## aluminium (Fm3̄m), cleavage along a (111) plane doped with Y at Al sites, yttrium sheet concentration 3.63/nm², equivalent to 1 in every 4 primitive planar cells, neutral supercell, split at an interlayer distance of 2.30 Å
r2SCAN results
cohesive stress at a rigid separation of 2.2 Å: 2.56 GPa

## copper (Fm3̄m), cleavage along a (100) plane doped with Sn at Cu sites, tin sheet concentration 3.92/nm², equivalent to 1 in every 4 primitive planar cells, neutral supercell, split at an interlayer distance of 1.79 Å
r2SCAN results
cohesive stress at a rigid separation of 0.25 Å: 15.4 GPa
cohesive stress at a rigid separation of 0.45 Å: 18.9 GPa
cohesive stress at a rigid separation of 0.52 Å: 19.2 GPa
cohesive stress at a rigid separation of 0.65 Å: 18.7 GPa
cohesive stress at a rigid separation of 0.9 Å: 16.2 GPa
cohesive stress at a rigid separation of 1.4 Å: 9.67 GPa

## cobalt metal (P6₃/mmc), cleavage along a (0001) plane doped with Ag at Co sites, silver sheet concentration 4.78/nm², equivalent to 1 in every 4 primitive planar cells, neutral supercell, split at an interlayer distance of 1.98 Å
PBEsol results
cohesive stress at a rigid separation of 2.2 Å: 5.19 GPa

## elemental silicon (Fd3̄m), (111) cleavage through a layer of interstitial N, nitrogen sheet concentration 1.95/nm², equivalent to 1 in every 4 primitive planar cells, neutral supercell, split at an interlayer distance of 2.36 Å
r2SCAN results
cohesive stress at a rigid separation of 0.25 Å: 20.8 GPa
cohesive stress at a rigid separation of 0.45 Å: 24.4 GPa
cohesive stress at a rigid separation of 0.65 Å: 23.1 GPa
cohesive stress at a rigid separation of 0.9 Å: 19.2 GPa
cohesive stress at a rigid separation of 1.4 Å: 11.9 GPa
cohesive stress at a rigid separation of 2.2 Å: 2.21 GPa